Compound, Symmetry, System, Theory, Remark, Result
hafnon (hafnium(IV) silicate), -, "vacancy-assisted diffusion of substitutional F on O sites, path: the lowest for long-range travel, charge +1", r²SCAN, a rival form or path lies close; not checked against measurements, "activation volume for migration (positive when the barrier increases with pressure) 0.1 Å3; rate of change of the diffusion barrier with equibiaxial tensile strain in the (001) plane -17 meV/%; lowest (signed) strain coefficient of the migration energy among orientations, under uniaxial tension along [100] -22 meV/%; largest (most positive) strain coefficient of the migration energy among orientations, under uniaxial tension along [100] 6 meV/%"
indium gallium zinc oxide, #10, "Fe_i migration, with its cations ordered, path: the lowest for long-range travel along one line, charge +2", r²SCAN, a rival form or path lies close; not checked against measurements, activation volume for migration (positive when the barrier increases with pressure) -3.4 Å3
monoclinic ZrO2, P21/c, "N migration by the vacancy mechanism, path: the lowest for long-range travel along one line, on O's site, paired with a vacancy of O, charge -1", HSE, a rival form or path lies close; not checked against measurements, "activation volume for migration (positive when the barrier increases with pressure) -2.0 Å3; rate of change of the diffusion barrier with equibiaxial tensile strain in the (001) plane -2 meV/%; strain sensitivity of the diffusion (migration) barrier, ∂Em/∂ε, uniaxial stress along [100], tension positive 20 meV/%"
diamond (carbon), -, "Ar_i migration, path: the lowest for long-range travel, charge 0", r²SCAN, this method missed its lab check, "activation volume for migration (positive when the barrier increases with pressure) 1.2 Å3; biaxial strain sensitivity of the activation energy for migration, (001) plane, tension positive, signed minimum over orientations -138 meV/%; strain derivative of the migration barrier for biaxial strain in the (001) plane (tensile positive), maximum over orientations 92 meV/%; lowest (signed) strain coefficient of the migration energy among orientations, under uniaxial tension along [110] -317 meV/%; largest (most positive) strain coefficient of the migration energy among orientations, under uniaxial tension along [110] 353 meV/%"
θ-tantalum(III) nitride, #187, "vacancy-assisted diffusion of substitutional In on Ta sites, path: the lowest for long-range travel within one plane", RPBE, a rival form or path lies close; not checked against measurements, "activation volume for migration (positive when the barrier increases with pressure) 2.0 Å3; rate of change of the diffusion barrier with equibiaxial tensile strain in the (001) plane -85 meV/%; lowest (signed) strain coefficient of the migration energy among orientations, under uniaxial tension along [100] -81 meV/%; largest (most positive) strain coefficient of the migration energy among orientations, under uniaxial tension along [100] 72 meV/%"
α-quartz GeO2, P3121, "H migration by the interstitial mechanism, path: the lowest for long-range travel, charge +1", HSE, a rival form or path lies close; not checked against measurements, "activation volume for migration (positive when the barrier increases with pressure) -7.2 Å3; rate of change of the diffusion barrier with equibiaxial tensile strain in the (001) plane 37 meV/%; lowest (signed) strain coefficient of the migration energy among orientations, under uniaxial tension along [100] -7 meV/%; largest (most positive) strain coefficient of the migration energy among orientations, under uniaxial tension along [100] 43 meV/%"
bixbyite diindium trioxide, -, "vacancy-assisted diffusion of substitutional S on O sites, path: the lowest for long-range travel, charge +2", r²SCAN, a rival form or path lies close; not checked against measurements, "activation volume for migration (positive when the barrier increases with pressure) 8.4 Å3; biaxial strain sensitivity of the activation energy for migration, (001) plane, tension positive, signed minimum over orientations -136 meV/%; strain derivative of the migration barrier for biaxial strain in the (001) plane (tensile positive), maximum over orientations -45 meV/%; lowest (signed) strain coefficient of the migration energy among orientations, under uniaxial tension along [110] -113 meV/%; largest (most positive) strain coefficient of the migration energy among orientations, under uniaxial tension along [110] 42 meV/%"
c-elemental silicon, -, "Li_i migration, path: the lowest for long-range travel, charge +1", GGA-PBEsol, the same calculation in r2SCAN missed its lab check, "activation volume for migration (positive when the barrier increases with pressure) 2.7 Å3; rate of change of the diffusion barrier with equibiaxial tensile strain in the (001) plane -19 meV/%; lowest (signed) strain coefficient of the migration energy among orientations, under uniaxial tension along [110] -21 meV/%; largest (most positive) strain coefficient of the migration energy among orientations, under uniaxial tension along [110] 3 meV/%"
2H-aluminium nitride, -, "Ga_i migration, path: the lowest for long-range travel within one plane, charge +3", r²SCAN, a rival form or path lies close; not checked against measurements, "activation volume for migration (positive when the barrier increases with pressure) 5.6 Å3; rate of change of the diffusion barrier with equibiaxial tensile strain in the (001) plane -35 meV/%; lowest (signed) strain coefficient of the migration energy among orientations, under uniaxial tension along [100] -33 meV/%; largest (most positive) strain coefficient of the migration energy among orientations, under uniaxial tension along [100] 20 meV/%"
fcc iridium, -, "vacancy-assisted diffusion of substitutional Mg on Ir sites, path: the lowest for long-range travel", RPBE, the same calculation in PBEsol missed its lab check, "activation volume for migration (positive when the barrier increases with pressure) 3.5 Å3; biaxial strain sensitivity of the activation energy for migration, (111) plane, tension positive, signed minimum over orientations -146 meV/%; strain derivative of the migration barrier for biaxial strain in the (111) plane (tensile positive), maximum over orientations -72 meV/%; lowest (signed) strain coefficient of the migration energy among orientations, under uniaxial tension along [100] -181 meV/%; largest (most positive) strain coefficient of the migration energy among orientations, under uniaxial tension along [100] 62 meV/%"
alpha-beryllium monoxide, -, "H_i migration, path: the lowest for long-range travel within one plane, charge +1", GGA-PBEsol, a rival form or path lies close; not checked against measurements, "activation volume for migration (positive when the barrier increases with pressure) -1.6 Å3; rate of change of the diffusion barrier with equibiaxial tensile strain in the (001) plane 30 meV/%; lowest (signed) strain coefficient of the migration energy among orientations, under uniaxial tension along [100] -8 meV/%; largest (most positive) strain coefficient of the migration energy among orientations, under uniaxial tension along [100] 50 meV/%"
HfO2, Pca21, "Ta migration by the interstitial mechanism, path: the lowest for long-range travel along one line, charge +2", GGA-PBEsol, depends on the cell's size; a rival form or path lies close; not checked against measurements, activation volume for migration (positive when the barrier increases with pressure) 3.1 Å3